We ran DFT-PBEsol on the Ti-Pd-Ag-Al compound Ti2PdAgAl2 (P-6m2) and found that its elastic constant C33 is 192.0 GPa, its elastic constant C44 is 36.25 GPa, its Drude plasma energy (mean over directions) is 4.211 eV, its Drude plasma energy (in the basal plane) is 2.392 eV, its Drude plasma energy (along c) is 6.462 eV and its resistivity times mean free path, ρλ (mean over directions) is 10.43 10⁻¹⁶ Ω m².
When Ba4AuZn (P4/mmm) is calculated with DFT-HSE06, the elastic constant C33 is 26.31 GPa, the elastic constant C44 is 7.68 GPa, the Poisson's ratio (Hill average) is 0.241, the longitudinal speed of sound in a polycrystal is 2.365 km/s, the transverse speed of sound in a polycrystal is 1.381 km/s and the elastic Debye temperature is 129.5 K.
We ran DFT-PBEsol on KAlPH (P63mc) and found that its elastic constant C33 is 52.93 GPa, its elastic constant C44 is 25.44 GPa, its Poisson's ratio (Hill average) is 0.230, its longitudinal speed of sound in a polycrystal is 6.168 km/s, its transverse speed of sound in a polycrystal is 3.652 km/s and its elastic Debye temperature is 444.7 K.
We ran DFT-PBEsol on cesium beryllium phosphide (CsBeP) (P-6m2) and found that its elastic constant C33 is 93.31 GPa, its elastic constant C44 is 19.08 GPa, its Poisson's ratio (Hill average) is 0.214, its longitudinal speed of sound in a polycrystal is 4.634 km/s, its transverse speed of sound in a polycrystal is 2.795 km/s and its elastic Debye temperature is 321.9 K.
We ran HISS on hafnium zirconium vanadium germanide (HfZrV2Ge2) (I4mm) and found that its elastic constant C33 is 340.8 GPa, its elastic constant C44 is 113.9 GPa and its Poisson's ratio (Hill average) is 0.264.
We ran DFT-PBEsol on Hf4C2SbP (P-6m2) and found that its elastic constant C33 is 313.2 GPa, its elastic constant C44 is 132.8 GPa, its Poisson's ratio (Hill average) is 0.270, its longitudinal speed of sound in a polycrystal is 5.015 km/s, its transverse speed of sound in a polycrystal is 2.816 km/s and its elastic Debye temperature is 371.5 K.
When lanthanum zinc silicide (LaZnSi) (I41md) is calculated with DFT-HSE06, the elastic constant C33 is 182.0 GPa, the elastic constant C44 is 64.73 GPa, the Poisson's ratio (Hill average) is 0.188, the longitudinal speed of sound in a polycrystal is 5.335 km/s, the transverse speed of sound in a polycrystal is 3.306 km/s and the elastic Debye temperature is 383.9 K.
When the Ti-Ru-Cu compound Ti3Ru4Cu (R-3m) is calculated with DFT-PBEsol, the elastic constant C33 is 385.3 GPa, the elastic constant C44 is 91.16 GPa, the Poisson's ratio (Hill average) is 0.320, the longitudinal speed of sound in a polycrystal is 6.228 km/s, the transverse speed of sound in a polycrystal is 3.208 km/s and the elastic Debye temperature is 447.1 K.
When TaIrCo (P63/mmc) is calculated with DFT-r2SCAN, the elastic constant C33 is 560.5 GPa, the elastic constant C44 is 112.2 GPa, the Poisson's ratio (Hill average) is 0.302, the longitudinal speed of sound in a polycrystal is 5.275 km/s, the transverse speed of sound in a polycrystal is 2.810 km/s and the elastic Debye temperature is 389.8 K.
When LaNiRuSn2 (I-4m2) is calculated with HSE12s, the elastic constant C33 is 155.4 GPa, the elastic constant C44 is 56.65 GPa, the Poisson's ratio (Hill average) is 0.288, the longitudinal speed of sound in a polycrystal is 4.577 km/s, the transverse speed of sound in a polycrystal is 2.499 km/s and the elastic Debye temperature is 299.4 K.
We ran DFT-PBEsol on cesium rubidium indium chloride (CsRb2InCl6) (R3) and found that its elastic constant C33 is 14.80 GPa, its elastic constant C44 is 7.22 GPa, its Poisson's ratio (Hill average) is 0.349, its longitudinal speed of sound in a polycrystal is 2.721 km/s, its transverse speed of sound in a polycrystal is 1.310 km/s and its elastic Debye temperature is 133.4 K.
When SiSTe (R-3m) is calculated with HSE06+D3(BJ), the elastic constant C33 is 45.36 GPa, the elastic constant C44 is 13.67 GPa and the Poisson's ratio (Hill average) is 0.356.
We ran rVV10 on Hf4S3Se3Te2 (P3m1) and found that its elastic constant C33 is 40.31 GPa, its elastic constant C44 is 7.03 GPa and its Poisson's ratio (Hill average) is 0.269.
When ZrReS2Te2 (P3m1) is calculated with rVV10, the elastic constant C33 is 48.48 GPa, the elastic constant C44 is 7.87 GPa and the Poisson's ratio (Hill average) is 0.375.
We ran DFT-PBEsol on strontium tin fluoride (SrSnF6) (R-3) and found that its elastic constant C33 is 22.03 GPa, its elastic constant C44 is 13.23 GPa, its Poisson's ratio (Hill average) is -0.024, its longitudinal speed of sound in a polycrystal is 2.354 km/s, its transverse speed of sound in a polycrystal is 1.684 km/s and its elastic Debye temperature is 198.7 K.
When Ge3C (P-3m1) is calculated with HSE12s, the elastic constant C33 is 283.0 GPa, the elastic constant C44 is 64.65 GPa, the Poisson's ratio (Hill average) is 0.227, the Vickers hardness (empirical estimate) is 10.33 GPa, the longitudinal speed of sound in a polycrystal is 5.871 km/s and the transverse speed of sound in a polycrystal is 3.488 km/s.
We ran DFT-HSE06 on the Sc-Au-In compound Sc3AuIn2 (P4/mmm) (remark: doubtful: it relaxed to a cell whose proportions differ from the given one's by over 8%) and found that its elastic constant C33 is 98.24 GPa, its elastic constant C44 is 55.96 GPa, its Poisson's ratio (Hill average) is 0.301, its longitudinal speed of sound in a polycrystal is 4.250 km/s, its transverse speed of sound in a polycrystal is 2.267 km/s and its elastic Debye temperature is 270.6 K.
When TaV4CN4 (P3m1) is calculated with DFT-PBEsol, the elastic constant C33 is 889.9 GPa, the elastic constant C44 is 231.8 GPa, the Poisson's ratio (Hill average) is 0.218, the longitudinal speed of sound in a polycrystal is 8.860 km/s, the transverse speed of sound in a polycrystal is 5.318 km/s and the elastic Debye temperature is 842.7 K.
We ran DFT-PBEsol on magnesium nickel arsenide (Mg2Ni3As) (R-3m) and found that its elastic constant C33 is 275.7 GPa, its elastic constant C44 is 60.22 GPa, its Drude plasma energy (mean over directions) is 4.926 eV, its Drude plasma energy (in the basal plane) is 3.514 eV, its Drude plasma energy (along c) is 6.935 eV and its resistivity times mean free path, ρλ (mean over directions) is 10.96 10⁻¹⁶ Ω m².
We ran PBE0-1/3 on Mg5S4Te (I-4m2) and found that its elastic constant C33 is 63.79 GPa, its elastic constant C44 is 26.50 GPa, its Poisson's ratio (Hill average) is 0.347, its longitudinal speed of sound in a polycrystal is 5.599 km/s, its transverse speed of sound in a polycrystal is 2.711 km/s and its elastic Debye temperature is 312.6 K.
When Ir4PdPt3 (I4/mmm) is calculated with DFT-HSE06, the elastic constant C33 is 465.9 GPa, the elastic constant C44 is 188.6 GPa, the Poisson's ratio (Hill average) is 0.309, the longitudinal speed of sound in a polycrystal is 4.934 km/s, the transverse speed of sound in a polycrystal is 2.592 km/s and the elastic Debye temperature is 354.0 K.
We ran DFT-HSE06 on HgSiF6 (R-3) and found that its elastic constant C33 is 51.99 GPa, its elastic constant C44 is 22.12 GPa, its Poisson's ratio (Hill average) is 0.214, its longitudinal speed of sound in a polycrystal is 2.698 km/s, its transverse speed of sound in a polycrystal is 1.627 km/s and its elastic Debye temperature is 224.8 K.
We ran DFT-PBEsol on titanium vanadium carbide (TiVC) (P4/nmm) and found that its elastic constant C33 is 364.5 GPa, its elastic constant C44 is 123.4 GPa, its Drude plasma energy (mean over directions) is 4.160 eV, its Drude plasma energy (in the basal plane) is 4.365 eV, its Drude plasma energy (along c) is 3.716 eV and its resistivity times mean free path, ρλ (mean over directions) is 9.315 10⁻¹⁶ Ω m².
When ordered PbGe0.5Sn0.5 (R-3m) is calculated with DFT-PBEsol, the elastic constant C33 is 64.20 GPa, the elastic constant C44 is 13.93 GPa, the Poisson's ratio (Hill average) is 0.317, the longitudinal speed of sound in a polycrystal is 2.827 km/s, the transverse speed of sound in a polycrystal is 1.464 km/s and the elastic Debye temperature is 149.3 K.